Crystal & System & Theory & Remark & Onset of the O K-edge absorption (where the cross-section reaches 0.25 Mb) [eV] & Centroid of the O K-edge absorption (over 528 to 548 eV) [eV] & Peak energy of the O K-edge absorption (1st of 3 peaks) [eV] & Peak energy of the O K-edge absorption (2nd of 3 peaks) [eV] & Peak energy of the O K-edge absorption (3rd of 3 peaks) [eV] \\
\hline
amorphous InGaZnO4 of low density (4.75 g/cm³) & O atom (neighbours Ga at 1.80 Å (which has 3 O), Ga at 1.86 Å (4 O), Zn at 2.01 Å (4 O); 2.18 Å from the defect) at an O vacancy (charge +2; the missing O was bonded to 1 In, 1 Ga and 1 Zn; nearest metals Zn at 1.9 Å, In at 2.2 Å, Ga at 2.5 Å, Ga at 3.2 Å and Ga at 3.3 Å), 1 eV broadening, energy scale calibrated to ZnO's measured peak & r2SCAN with a full core hole & such values missed their lab check; a learned potential made the glass & 532.23 & 538.54 & 534.3 & 537.8 & 539.7 \\